{"formula": "K5Pa3Te8", "sg": "R-3m", "xc": "r²SCAN+rVV10", "average QTAIM charge of K [e]": 0.79, "average QTAIM charge of Pa [e]": 1.89, "average QTAIM charge of Te [e]": -1.20}
{"formula": "Sr2Ni3PtSb4", "sg": "P-4m2", "xc": "r2SCAN", "average QTAIM charge of Sr [e]": 1.40, "average QTAIM charge of Ni [e]": -0.33, "average QTAIM charge of Pt [e]": -1.04, "average QTAIM charge of Sb [e]": -0.20}
{"formula": "rhombohedral La3MoO6", "sg": "R-3, rhombohedral", "xc": "r²SCAN+U", "average QTAIM charge of La [e]": 2.11, "average QTAIM charge of Mo [e]": 1.92, "average QTAIM charge of O [e]": -1.37}
{"formula": "triclinic C10H10N4O2", "sg": "P-1, triclinic", "xc": "r²SCAN+rVV10", "average QTAIM charge of C [e]": 0.39, "average QTAIM charge of H [e]": 0.24, "average QTAIM charge of O [e]": -1.00, "average QTAIM charge of N [e]": -1.09}
{"formula": "monoclinic C4H4N4O", "sg": "P2_1/c, monoclinic", "xc": "r²SCAN+rVV10", "average QTAIM charge of C [e]": 0.71, "average QTAIM charge of H [e]": 0.17, "average QTAIM charge of O [e]": -0.54, "average QTAIM charge of N [e]": -0.74}
{"formula": "monoclinic Sc2Mn4Fe3C3", "sg": "C2/c, monoclinic", "xc": "r2SCAN", "average QTAIM charge of Sc [e]": 1.62, "average QTAIM charge of Mn [e]": 0.60, "average QTAIM charge of Fe [e]": -0.42, "average QTAIM charge of C [e]": -1.46}
{"formula": "tetragonal Hf2Pd3Au", "sg": "P4mm, tetragonal", "xc": "r2SCAN", "average QTAIM charge of Hf [e]": 1.82, "average QTAIM charge of Pd [e]": -0.88, "average QTAIM charge of Au [e]": -0.99}
{"formula": "orthorhombic Ca2Ir3In9", "sg": "Cmcm, orthorhombic", "xc": "r2SCAN", "average QTAIM charge of Ca [e]": 1.35, "average QTAIM charge of Ir [e]": -1.42, "average QTAIM charge of In [e]": 0.17}
{"formula": "Sr3IrIn", "sg": "Pmmn", "xc": "r2SCAN", "average QTAIM charge of Sr [e]": 1.19, "average QTAIM charge of Ir [e]": -2.33, "average QTAIM charge of In [e]": -1.25}
{"formula": "monoclinic Mg3GaBi2", "sg": "C2/m, monoclinic", "xc": "r²SCAN+rVV10", "average QTAIM charge of Mg [e]": 1.52, "average QTAIM charge of Ga [e]": -0.98, "average QTAIM charge of Bi [e]": -1.79}
{"formula": "cubic zinc oxide", "sg": "Pm-3n, cubic", "xc": "r2SCAN", "average QTAIM charge of Zn [e]": 1.29, "average QTAIM charge of O [e]": -1.29}
{"formula": "monoclinic Y6GaAs2Se3", "sg": "C2/m, monoclinic", "xc": "r2SCAN", "average QTAIM charge of Y [e]": 1.75, "average QTAIM charge of Ga [e]": -2.07, "average QTAIM charge of As [e]": -1.94, "average QTAIM charge of Se [e]": -1.52}